Sc2Hg3Sb4 in P-43m, #215, +1.2% [110] uniaxial strain by vdW-DF2 -> calculated Eg^dir 0.606 eV
Cd3Zn5S6Te2 in P3m1, #156 by GGA-PBEsol -> elastic constant C33 114.2 GPa, elastic constant C44 19.14 GPa, Poisson's ratio νH in the Hill approximation 0.333, polycrystalline longitudinal sound velocity 4.338 km/s, isotropic aggregate VS 2.171 km/s, Debye temperature (elastic) 253.7 K
NaAg3VTe4 in P-43m, #215 by r²SCAN -> formation enthalpy -0.36 eV/atom
Ni3PdInBi in P-6m2 by GGA-PBEsol -> atomic volume 15.2 A^3/atom
CoAsS in Pmn2_1, #31 by RPA@r2SCAN -> formation enthalpy -0.53 eV/atom
NpIr2Si2 in P4/nmm, #129, +0.75% [001] uniaxial strain by GGA-PBEsol (remark: not the ground state) -> atomic volume 16.4 A^3/atom
Pb4Zn3Se7 in R3m, at 2 GPa by GGA-PBEsol -> atomic volume 23.0 A^3/atom
Au6InSb in I4/mmm, #139 by WC -> average DOS within approximately ±0.2 eV of the Fermi level 0.286 states/eV per atom, G_Hill 21.76 GPa, E_Hill 61.98 GPa, elastic constant C12 72.27 GPa, elastic constant C13 125.2 GPa, elastic constant C33 205.2 GPa
K6ZnCdH10 in I-42m, #121, (001) in-plane biaxial strain of +1% by GGA-PBEsol -> atomic volume 17.8 A^3/atom
Y4PdGa3 in Imm2, #44 by SevenNet-l3i5 (machine-learned potential) -> formation enthalpy -0.72 eV/atom
SnSeO5 in C2/c, #15 by r²SCAN -> atomic volume 14.4 A^3/atom
Y2Pt4PbGa in P-3m1, #164 by PET-OMat-S (machine-learned potential) (remark: without LO-TO splitting) -> highest phonon wavenumber at q = 0 (without LO–TO splitting) 161 cm-1